MoW2Sn6 (C222) | r²SCAN | atomic volume: 19.4 Å³ per atom
ordered Ga0.2Al0.8As0.8Sb0.2 (#160) | PET-MAD-S 1.6 (machine-learned potential) | atomic volume: 24.1 Å³ per atom
ordered Cs0.5K0.5Cl (#123) | LDA | atomic volume: 28.2 Å³ per atom
Hf3SiO8 (#148) | MACE-MPA-0 (machine-learned potential) (remark: doubtful) | atomic volume: 10.4 Å³ per atom
Ti2ZrN2O (#107) | PBEsol | atomic volume: 10.3 Å³ per atom
Co3Fe2MnP3 (#38) | PBEsol | atomic volume: 10.6 Å³ per atom
ordered Sc0.5Ga0.5N (#123) | PBE | atomic volume: 10.8 Å³ per atom
CuZnS2 (Pmc21) | PBE | atomic volume: 19.0 Å³ per atom